Calculated properties

Calculations on a Ga atom (bonded to 4 O; 3.08 Å from the defect) at interstitial H (charge -1; as H on metal; nearest metals Zn at 1.6 Å, In at 2.0 Å, Ga at 2.9 Å, Ga at 3.1 Å and In at 3.3 Å) in InGaZnO₄ (amorphous, low density, 5.24 g/cm³) with LAK on r2SCAN geometries (remark: such values missed their lab check; a learned potential made the glass; usually not the lowest form at this charge) yield a ⁷¹Ga QCC (C_Q) of 13.2 MHz.